[PET-MAD-S 1.6 (machine-learned potential)] PtCoO₂ delafossite(11-20) surface, 7.0 Å film: surface energy γ = 2.09 J/m2